{"compound": "CrTiN₂", "space_group": "P4/mmm, no. 123", "method": "r2SCAN meta-GGA", "net spin moment [Bohr magnetons per atom]": 0.63}
{"compound": "Co2Cu2Al", "space_group": "I4/mmm", "method": "WC", "net spin moment [Bohr magnetons per atom]": 0.27}
{"compound": "CoNiB", "space_group": "Fmmm", "method": "DFT (PBEsol)", "net spin moment [Bohr magnetons per atom]": 0.18}
{"compound": "NiCo₄Mn₅", "space_group": "P4/mmm, no. 123", "method": "DFT (PBEsol)", "remark": "doubtful", "net spin moment [Bohr magnetons per atom]": 2.06}